Calculated properties

compound; symmetry; case; method; result
wurtzite indium monoantimonide; P63mc; +3.6% shear, axes [1-100] and [0001]; PBEsol; "energy relative to the unstrained cell 2.238 meV/atom; shear stress 0.581 GPa"
Hg3ZnS2Te2; Pmm2; +1.2% biaxial strain in the (001) plane; r2SCAN; "energy relative to the unstrained cell 1.179 meV/atom; mean in-plane stress, positive in tension 0.544 GPa"